## (001)-oriented Na₄Li₃Ba₈AgTe₈F₈ surface (Pmm2)
r2SCAN+rVV10 results
surface energy: 0.57 J/m²

## (101̄7)-oriented NaAcS₂ surface (R3̄m)
r2SCAN+rVV10 results
surface energy: 0.56 J/m²

## AgMg8Cd7Te16 (P1), (110) surface
DFT (r2SCAN) results
surface energy: 0.28 J/m²

## Hf₃O₄(CO₄) (I4̄2m), (103) surface
DFT (r2SCAN) results
surface energy: 1.03 J/m²

## (001)-oriented LiBa₄Ta₃N₈ surface (P2₁/c)
DFT (r2SCAN) results
surface energy: 0.79 J/m²

## LiGdSi2N4 (Pca21), (101) surface
DFT (r2SCAN) results
remark: may be polar
surface energy: 1.78 J/m²

## tricalcium phosphate (Ca₃(PO₄)₂) (R3̄m), (112̄0) surface
DFT (r2SCAN) results
surface energy: 0.86 J/m²

## LaThB4C2 (R-3m), (10-14) surface
DFT (r2SCAN) results
surface energy: 1.48 J/m²

## (202̄1)-oriented Na₃Ti₈N₁₂ surface (P3̄m1)
DFT (r2SCAN) results
surface energy: 1.14 J/m²

## rubidium tetrabromozincate (Rb₂ZnBr₄) (P2₁/m), (101̄) surface
DFT (r2SCAN) results
surface energy: 0.09 J/m²

## (101̄2)-oriented GaSCl surface (P3m1)
r2SCAN+rVV10 results
surface energy: 0.40 J/m²

## (101)-oriented Sc₅Zr₂Ta₃Os₁₀ surface (C2/m)
DFT (r2SCAN) results
surface energy: 2.95 J/m²

## (210)-oriented Fe₄SiBi₂ surface (I4/mcm)
DFT (r2SCAN) results
remark: perhaps lowered by a distortion
surface energy: 0.42 J/m²

## (110)-oriented La₃NbO₇ surface (Cmcm)
DFT (r2SCAN) results
surface energy: 0.95 J/m²

## (331)-oriented Ba₂RuH₆ surface (Fm3̄m)
r2SCAN+rVV10 results
surface energy: 0.70 J/m²

## (221)-oriented LiRuZnSb surface (F4̄3m)
r2SCAN+rVV10 results
surface energy: 1.04 J/m²

## NaMgZnAlTe4 (Pc), (110) surface
DFT (r2SCAN) results
surface energy: 0.24 J/m²

## Sr2IrVO6 (I4/m), (001) surface
r2SCAN+U results
remark: may be polar
surface energy: 1.29 J/m²

## (110)-oriented Rb₃₁SrLaTi₇O₃₂ surface (P1)
DFT (r2SCAN) results
remark: may be polar
surface energy: 0.41 J/m²

## Sr2Ca3LaCu2Zn4Si6 (C2/m), (101) surface
DFT (r2SCAN) results
surface energy: 1.02 J/m²

## (210)-oriented Zn₂Sn₂AsP₃ surface (C2)
DFT (r2SCAN) results
surface energy: 0.82 J/m²

## (001)-oriented Nb₃Te₂Br₄ surface (P1̄)
r2SCAN+D4 results
surface energy: 0.13 J/m²

## (101)-oriented CaBiZnVO₆ surface (Pnma)
DFT (r2SCAN) results
surface energy: 0.73 J/m²

## SnGe9 (I-4), (001) surface
r2SCAN+rVV10 results
surface energy: 1.24 J/m²

## (0001)-oriented ordered Ga₀.₂₅Al₀.₇₅Te surface (P3m1)
r2SCAN+rVV10 results
surface energy: 0.12 J/m²

## GaAl3O6 (P21/c), (100) surface
DFT (r2SCAN) results
surface energy: 0.82 J/m²

## (311̄)-oriented Th₃PaC₄ surface (C2/m)
r2SCAN+rVV10 results
surface energy: 1.18 J/m²

## Na5TaWSe8 (P-4), (101) surface
r2SCAN+rVV10 results
surface energy: 0.28 J/m²

## (110)-oriented Ru₈PdZn₇Sb₈ surface (Fm3̄m)
r2SCAN+rVV10 results
surface energy: 1.67 J/m²

## (101̄)-oriented WPt₃ surface (C2/m)
DFT (r2SCAN) results
surface energy: 2.52 J/m²

## antimony selenobromide (SbSeBr) (P2₁/m), (101̄) surface
r2SCAN+D4 results
remark: perhaps lowered by a distortion
surface energy: 0.12 J/m²

## V3Be2Si (Cmcm), (001) surface
DFT (r2SCAN) results
surface energy: 2.85 J/m²